We ran ωB97M-V//ωB97X-D3(BJ) on gaseous V(OMe)4 (name: tetramethoxovanadium) and found that its contribution of vanadium 3d atomic orbitals to the molecular orbital holding the excess electron in the relaxed anion is 71 %, its contribution of oxygen 2p atomic orbitals to the molecular orbital holding the excess electron in the relaxed anion is 23 % and its root-mean-square radius of the excess electron's orbital at the optimized anion geometry is 1.3 Å.
When gaseous V(OiPr)3 (name: triisopropoxovanadium) is calculated with ωB97M-V//ωB97X-D3(BJ), the contribution of vanadium 3d atomic orbitals to the molecular orbital holding the excess electron in the relaxed anion is 82 %, the contribution of vanadium 4s atomic orbitals to the molecular orbital holding the excess electron in the relaxed anion is 11 %, the contribution of oxygen 2p atomic orbitals to the molecular orbital holding the excess electron in the relaxed anion is 4 % and the root-mean-square radius of the excess electron's orbital at the optimized anion geometry is 1.3 Å.
When gaseous VH4 (name: vanadium tetrahydride) is calculated with ωB97M-V//ωB97X-D3(BJ), the contribution of vanadium 3d atomic orbitals to the molecular orbital holding the excess electron in the relaxed anion is 99 % and the root-mean-square radius of the excess electron's orbital at the optimized anion geometry is 0.9 Å.
When gaseous VO(OiPr)3 (name: triisopropoxooxovanadium) is calculated with ωB97M-V//ωB97X-D3(BJ), the contribution of vanadium 3d atomic orbitals to the molecular orbital holding the excess electron in the relaxed anion is 79 %, the contribution of oxygen 2p atomic orbitals to the molecular orbital holding the excess electron in the relaxed anion is 12 %, the weight of the relaxed anion's excess-electron orbital outside the span of the occupied free-atom shells is 5 % and the root-mean-square radius of the excess electron's orbital at the optimized anion geometry is 1.2 Å.
When gaseous VI4 (name: vanadium tetraiodide) is calculated with ωB97M-V//ωB97X-D3(BJ), the contribution of vanadium 3d atomic orbitals to the molecular orbital holding the excess electron in the relaxed anion is 71 %, the contribution of iodine 5p atomic orbitals to the molecular orbital holding the excess electron in the relaxed anion is 27 % and the root-mean-square radius of the excess electron's orbital at the optimized anion geometry is 1.6 Å.
We ran ωB97M-V//ωB97X-D3(BJ) on gaseous VBr4 (name: vanadium tetrabromide) and found that its contribution of vanadium 3d atomic orbitals to the molecular orbital holding the excess electron in the relaxed anion is 72 %, its contribution of bromine 4p atomic orbitals to the molecular orbital holding the excess electron in the relaxed anion is 26 % and its root-mean-square radius of the excess electron's orbital at the optimized anion geometry is 1.5 Å.